DFT results

Within ωB97M-V//ωB97X-D3(BJ), gaseous TiCl3(NH3) (name: amminetrichlorotitanium) (remark: not checked against measurements; unsure, as CCSD(T) disagrees) is found to have a vertical IP of 8.02 eV and a first adiabatic ionization energy of 7.61 eV.

Within r2SCAN with HSE06 band edges, Er_Ga in ZnInGaO4 (zinc indium gallium oxide) (space group R3m) (growth conditions chosen to minimise the dopant's formation energy, chemical potentials of -8.03 eV (Er) and -3.76 eV (Ga) referenced to the elements) (remark: the guest's 4f shell is frozen; not checked against measurements) is found to have a defect formation energy ΔHD,q (q = 0, EF = EV) of 1.12 eV and an E_form (EF at midgap) of 1.12 eV.

a polar o-phase (Pca21) HfO2 (101) film with 8 layers of metal ions and vacuum on both sides (polar c direction, ε∥ = -3% (biaxial), each 34 Å² cell carrying 1 extra OH⁻ on its positive surface and 1 extra H⁺ on its negative surface) was studied in HSE06 on r2SCAN+rVV10 geometries (remark: not checked against measurements; rough, as the bare film leaves this phase), where its total-energy change per pair of compensating surface charges, relative to the bare film, with H2O consumed (negative if favored) equals -2.213 eV.

the gas-phase electron-impact dissociative ionization NCl2 + e⁻ → Cl⁺ + NCl + 2e⁻ was studied in PBE0-D3(BJ)//ωB97X-D3(BJ) (remark: not checked against measurements), where its thermodynamic threshold energy at 0 K equals 14.96 eV.

One HF molecule in non-crystalline SiO2 (at the minimum-energy site of one simulation cell, centre 2.57 Å from the closest atom of the guest-free glass, closest contact H···O = 1.66 Å) was studied in r2SCAN+rVV10 (remark: not checked against measurements; a learned potential made the glass), where its E_sol (vs. free gas, < 0 if bound) equals -0.53 eV and its zero-point correction to the dissolution energy equals 0.07 eV.

Within r2SCAN+rVV10//rev-vdW-DF2, the reaction Ru(dmpd)2* + H* → Ru(dmpd)* + Hdmpd* on Ru(10-11) (Hdmpd: 2,4-dimethyl-1,3-pentadiene, dmpd: 2,4-dimethylpentadienyl) (remark: the same calculation in rev-vdW-DF2 missed its lab check; the path may rise further; only an estimate, as no saddle converged) is found to have an E_act vs. separately adsorbed reactants of 1.50 eV.

Within transition-state theory on rev-vdW-DF2//r2SCAN+rVV10, the reaction O-H* + Ru(EtCp)(dmpd) → O-Ru(EtCp)* + Hdmpd (Ru(EtCp)(dmpd) = (2,4-dimethylpentadienyl)(ethylcyclopentadienyl)ruthenium) on a-Ta2O5 with a surface OH coverage of 4.7 per nm² (1.27 nm² supercell, gas pressure 10 Pa) (remark: this method missed its lab check on sticking probabilities; a lower path may exist; one patch of a glass that a learned potential made; the saddle may be that of another motion; the slab has a lower form; with estimated vibrations) is found to have an Arrhenius activation energy referenced to the adsorbed state at 250 °C of 0.71 eV, a lg(k/s⁻¹) for the reaction starting from the adsorbed state, 250 °C of 6.0, a log10 of the reverse rate constant in s⁻¹ at 250 °C of 10.6 and a log10 of forward reaction events per site per second at 250 °C, disregarding the reverse reaction of 2.0.

the reaction Ru(C2H5)Cl3* → RuCl3* + C2H5* on Al-terminated RuAl(100) was studied in harmonic transition-state theory on r2SCAN+rVV10//rev-vdW-DF2 (remark: the same calculation in rev-vdW-DF2 missed its lab check on barriers), where its log10 of the forward rate constant in s⁻¹ at 200 °C equals -4.4, its log10 of the forward rate constant in s⁻¹ at 300 °C equals -1.2 and its log10 of the forward rate constant in s⁻¹ at 400 °C equals 1.1.

multilayer WS2 with 4 layers arranged as AbA–BcB–CaC–AcA (registry given bottom first, anions in caps) was studied in rev-vdW-DF2 (remark: not checked against measurements), where its in-plane lattice parameter a constrained to the monolayer value equals 3.170 Å, its layer-layer binding energy per vdW interface equals 22.62 meV/Å², its electrostatic potential step Δφ across the slab (vacuum above minus below) equals -122.3 mV and its OOP 2D polarization (positive when pointing up) equals -1.083 pC/m.

w-Al0.67Sc0.33N:Y with Y at 16.7% of cation sites ((0001)-oriented film at -2% biaxial strain, single Al24Sc16Y8N48 special quasirandom structure) was studied in r2SCAN (remark: not checked against measurements), where its static dielectric tensor component ε11 = ε22 at constant strain (3 ∥ c) equals 10.51 and its static dielectric constant along c at fixed strain equals 13.95.

Sn_Al in wurtzite AlN (space group P6_3mc) (-1 charge state, 1 × 10²⁰ defects per cm³, excluding scattering by free carriers, isotropic average) was studied in r2SCAN + T-matrix and Boltzmann transport (remark: this method missed its lab check on dopants that give free carriers; the defect's scattering is probably a little low), where its relative decrease in lattice thermal conductivity κL at room temperature equals 72 % and its increase in inverse thermal conductivity at room temperature equals 7.6 m K/kW.

Within r2SCAN+rVV10, the perovskite phase of SrGeO3 (stress-free, space group Pm-3m) (remark: not checked against measurements; its symmetry isn't settled) is found to have an average Sr–ligand bond length of 2.685 Å, a shortest Sr bond length of 2.685 Å, a CN_eff(Sr) of 12.0, a maximum strontium offset with respect to its site in the ideal structure of 0.00 Å, an average Ge–ligand bond length of 1.899 Å and a shortest Ge bond length of 1.899 Å.

1L-Ga2Se3 (α-In2Se3 type) (at +4% biaxial strain, in a form that is polar, but stacked as AbBaC, on the polar form's lattice) was studied in r2SCAN+rVV10 (remark: not checked against measurements), where its total-energy difference E − E(polar) equals 2.85 meV per 5-atom cell.

Within ωB97M-V//ωB97X-D3(BJ), the gas-phase reaction Ru(CO)(N2)⁻ → Ru(N2)⁻ + CO (remark: not checked against measurements; unsure, as CCSD(T) disagrees; spin-contaminated) is found to have a dissociation energy D_0 of 2.45 eV.

V_Al in theta-CuAl2 (space group I4/mcm) was studied in RPBE (remark: not checked against measurements), where its P_min, lowest principal value of the elastic dipole tensor Pij (P > 0 for expansion) equals -3.9 eV, its second-largest principal component of the elastic dipole tensor (positive if the defect expands the lattice) equals -2.7 eV and its elastic dipole tensor, max. principal value (> 0 for expansion) equals -0.5 eV.

Within r2SCAN, oxygen vacancy near the a-Al2O3/a-In3GaZn2O8 interface (d = 1.4 Å from interface 2 into a-In3GaZn2O8, first shell 1 Ga / 2 In / 1 Zn) (remark: one site in one model; not converged with the cell's size; a lower structure may be missing; the same calculation in HSE06 missed its lab check) is found to have an effective U for charge state +1 of -0.48 eV.

Within r2SCAN+rVV10, one CH4 molecule in hydrogenated amorphous silicon carbonitride (SiCN:H) with 39% H (modelled as Si36N22C28H54) (at one cell's bottleneck, centred 1.97 Å from the nearest atom of the undisturbed glass, closest contact H to H 1.91 Å) (remark: the glass is a bond-switching model; one of the path's saddles is unconfirmed, so the barrier may be too low) is found to have a jump length across the barrier of 3.4 Å, a net displacement of the most displaced host atom in the barrier-crossing event of 1.7 Å, a migration energy Em for that individual jump from its shallower side, computed with coarser settings of 0.36 eV and a single-hop migration barrier from the deeper site (coarser settings) of 0.40 eV.

An F atom (in ClF, which has no bond to the surface; bonded to Cl) of reacted ClF3 (split into ClF (with no bond to the surface) and 2 × F (on Si)) on hydrogen-terminated silicon (111) with one hydrogen atom on each outermost silicon atom (θ = 0.87 nm⁻²) was studied in PBEsol ΔSCF on r2SCAN+rVV10 geometries (remark: not checked against measurements; other products may be lower; less sure, as electrons probably drifted into a level that the hole pulls down; a charge-transfer final state, so the main line may lie higher), where its ΔEB(F 1s) vs. the mean for inequivalent Cl-bound F in ClF3(g) equals -3.66 eV.

Within r2SCAN+rVV10, the band of the O-H stretch of OH bonded to two Al (the lower in wavenumber of 2 such; 2 modes per cell) at the reacting site before the step O-H* + HfCl4 → O-HfCl3* + HCl on hydroxyl-covered (0001) face of alpha-Al2O3 with 15.3 bridged OH groups/nm² (1.4 nm² surface cell) is found to have an average bond length for the stretching mode of 0.961 Å and a bond-projected interatomic force constant in Cartesian coordinates of 49.2 eV/Å².

OH⁻-induced Si–O bond scission in Si(CH3)3–OSiH3 (low-k OSG cluster model) in aqueous solution (1 M etchant, 3 more waters treated explicitly, associative channel) was studied in PBE0-D3(BJ)/SMD//B3LYP-D4 (remark: this method missed its lab check; the change with temperature is unreliable), where its common logarithm of the transition-state theory (TST) rate per bond per second in 1 molar etchant at 80 °C equals -0.3.

the O-loss channel forming VCl2⁻ in DEA to gaseous VOCl2 was studied in PBE0-D3(BJ)//ωB97X-D3(BJ) (remark: not checked against measurements), where its thermodynamic threshold energy at 0 K equals 3.89 eV.

Within scalar-relativistic r2SCAN, the Na–Sc pair (neutral atoms, isolated) (lowest state found, V(r)/(Z_1Z_2e²/4πε_0r)) (remark: not checked against measurements) is found to have a screening function of the repulsive pair potential at 2.6 Å of -8.79e-05 and a screening function of the repulsive pair potential at 2.8 Å of -0.000211.

Within PBEsol on rescaled r2SCAN geometries, C trapped at a vacancy of Al in intermetallic AuAl2 (space group Fm-3m) (remark: not checked against measurements) is found to have a log10 of the vacancy concentration per host atom required to trap 50% of the C at 100 °C of -21.1, a log10 of the vacancy concentration per host atom required to trap 50% of the C at 400 °C of -12.1 and a log10 of the vacancy concentration per host atom required to trap 50% of the C at 800 °C of -8.0.

Within ωB97X-D3(BJ), the [Si(CH3)3(OCH3)···cyclo-(OSiH2OSiH2)]‡ transition state on the gas-phase pathway to Si(CH3)3(OSiH2OSiH2OCH3) (singlet path; second reactant: a molecular model of a siloxane ring of two Si; surface modeled: silica) is found to have an imaginary frequency magnitude of 92 cm^-1 and a Hirshfeld fragment charge (first reactant) of 0.12 e.